Calculated properties

bare Ru(0001) versus amorphous SiO2 with 4.1 OH per nm², initial uptake of RuO4 after the inhibitor acetic acid (100 Pa; a layer with a one-molecule gap in each cell wherever it stays), precursor at 10 Pa by transition-state theory on optB88-vdW//r²SCAN+rVV10 (no better than guessing on published processes) (remark: r2SCAN+rVV10 missed its lab check on sticking probabilities; first steps on ideal surfaces, not a film's selectivity; one patch of a glass that a learned potential made; the slab has a lower form; this approach missed its lab check on selectivity; uptake on Ru(0001) is rough) → log10 of the relative uptake rate on Ru(0001) versus SiO2 at 150 °C 13.4